Compound & Symmetry & Theory & ΔE$_{f}$ [eV/atom] \\
\hline
FeGeVO$_{5}$ & C2/c & r2SCAN+U & -2.00 \\
bcc Fe & Im-3m & r²SCAN & 0.00 \\